Calculations on the neutral point defect V_O in trigonal Sr10O(PO4)6 (#143) with DFT-r2SCAN yield a change in net magnetic moment per vacancy of 0.00 Bohr magnetons.
With DFT-r2SCAN, we obtain for the neutral point defect V_Sr in orthorhombic SrAuCd (#62) a change in net magnetic moment per vacancy of 0.00 Bohr magnetons.
Calculations on the neutral point defect V_O in raspite-type PbWO4 with DFT-r2SCAN yield a change in net magnetic moment per vacancy of 0.00 Bohr magnetons.
Calculations on a neutral Ga vacancy in Ga2Ti5N3 (R-3m) with DFT-r2SCAN yield a change in net magnetic moment per vacancy of 0.00 Bohr magnetons.
Calculations on the neutral point defect V_O in pyrochlore Y2Ir2O7 with DFT-PBEsol yield a change in net magnetic moment per vacancy of 0.00 Bohr magnetons.
Calculations on a neutral Bi vacancy in KSrCeBiO6 (P-1) with DFT-r2SCAN yield a change in net magnetic moment per vacancy of 1 Bohr magnetons.
Calculations on a neutral Y vacancy in YVO4 (I41/amd) with DFT-r2SCAN yield a change in net magnetic moment per vacancy of 1 Bohr magnetons.
Calculations on the neutral point defect V_Mo in monoclinic Gd2MoO6 (#15) with r²SCAN+U yield a change in net magnetic moment per vacancy of 0.00 Bohr magnetons.
Calculations on the neutral point defect V_Mg in hexagonal Mg2IrGa (#194) with DFT-r2SCAN yield a change in net magnetic moment per vacancy of 0.00 Bohr magnetons.
Calculations on a neutral N vacancy in HfZr3CN3 (Pm-3m) with DFT-r2SCAN yield a change in net magnetic moment per vacancy of 0.00 Bohr magnetons.
With DFT-r2SCAN, we obtain for the neutral point defect V_O in trigonal Mg3Nb6O11 (#164) a change in net magnetic moment per vacancy of 0.00 Bohr magnetons.
Calculations on a neutral W vacancy in Bi2W2O9 (Pbcn) with DFT-r2SCAN yield a change in net magnetic moment per vacancy of 0.00 Bohr magnetons.
With r²SCAN+rVV10, we obtain for the neutral point defect V_Se in monoclinic Tb5Se6 (#12) (remark: 4f moments left out) a change in net magnetic moment per vacancy of 0.00 Bohr magnetons.
Calculations on the neutral point defect V_O in ilmenite CoTiO3 with DFT-r2SCAN yield a change in net magnetic moment per vacancy of 0.00 Bohr magnetons.
Calculations on the neutral point defect V_Fe in hexagonal Zr2MnFe3 (#194) with DFT-r2SCAN yield a change in net magnetic moment per vacancy of -0.91 Bohr magnetons.
Calculations on the neutral point defect V_O in olivine LiScGeO4 with DFT-r2SCAN yield a change in net magnetic moment per vacancy of 0.00 Bohr magnetons.
With DFT-r2SCAN, we obtain for a neutral O vacancy in Ca2IrO4 (P-62m) a change in net magnetic moment per vacancy of 0.20 Bohr magnetons.
Calculations on the neutral point defect V_Hf in orthorhombic Hf3Zn4Ga4 (#71) with DFT-r2SCAN yield a change in net magnetic moment per vacancy of 0.00 Bohr magnetons.
Calculations on a neutral Mg vacancy in MgCd2Te3 (Cc) with DFT-r2SCAN yield a change in net magnetic moment per vacancy of 0.00 Bohr magnetons.
Calculations on the neutral point defect V_Cu in tetragonal LiCuGa2Te4 (#82) with r²SCAN+rVV10 yield a change in net magnetic moment per vacancy of 0.00 Bohr magnetons.
With DFT-r2SCAN, we obtain for the neutral point defect V_Si in tetragonal HoPt2Si2 (#129) (remark: 4f moments left out) a change in net magnetic moment per vacancy of 0.00 Bohr magnetons.
With r²SCAN+rVV10, we obtain for a neutral Se vacancy in AgAlTeSe (I212121) a change in net magnetic moment per vacancy of 0.00 Bohr magnetons.
With DFT-r2SCAN, we obtain for the neutral point defect V_Cu in trigonal KCu4S4 (#164) a change in net magnetic moment per vacancy of 0.00 Bohr magnetons.
With DFT-r2SCAN, we obtain for the neutral point defect V_Zn in orthorhombic Ba2ZnS3 (#62) a change in net magnetic moment per vacancy of 0.00 Bohr magnetons.
Calculations on the neutral point defect V_O in monoclinic Ba2Ti3Nb4O18 (#14) with r²SCAN+U yield a change in net magnetic moment per vacancy of 2 Bohr magnetons.
Calculations on a neutral Pd vacancy in ZrPdGe (Pnma) with DFT-r2SCAN yield a change in net magnetic moment per vacancy of 0.00 Bohr magnetons.
Calculations on a neutral Te vacancy in HgBe2Te3 (Cc) with r²SCAN+rVV10 yield a change in net magnetic moment per vacancy of 0.00 Bohr magnetons.
Calculations on the neutral point defect V_N in orthorhombic Dy3HfN4 (#65) with DFT-r2SCAN (remark: 4f moments left out) yield a change in net magnetic moment per vacancy of 0.00 Bohr magnetons.
Calculations on the neutral point defect V_O in monoclinic K2Ir3O8 (#12) with DFT-r2SCAN yield a change in net magnetic moment per vacancy of 0.00 Bohr magnetons.
Calculations on the neutral point defect V_Bi in monoclinic Bi3AsTe2 (#15) with r²SCAN+rVV10 yield a change in net magnetic moment per vacancy of 0.00 Bohr magnetons.
With r²SCAN+U, we obtain for the neutral point defect V_O in monoclinic Cu2CoB2O6 (#14) a change in net magnetic moment per vacancy of 2 Bohr magnetons.
Calculations on the neutral point defect V_Si in trigonal K2Ca2Si2O7 (#162) with DFT-r2SCAN yield a change in net magnetic moment per vacancy of 0.00 Bohr magnetons.